Calculated properties

| crystal | case | method | remark | result |
|---|---|---|---|---|
| reaction Ru(Me-amd)* → Ru* + Me-amd* on Ru(0001) | Me-amd: N,N'-dimethylacetamidinate | r2SCAN+rVV10//rev-vdW-DF2 | this method puts whole depositions too far uphill | surface reaction energy ΔE, each adsorbate in its own cell -0.22 eV |
| H-passivated Ge(110) | reaction SiHSiH3(g) + H* → SiH2(SiH3)* (insertion in a surface bond) at a surface Ge atom, 1.36 nm² surface cell | RPBE//r2SCAN+rVV10 | not checked against measurements; a structure isn't fully relaxed | E_rxn (product vs. separated reactants) -2.33 eV |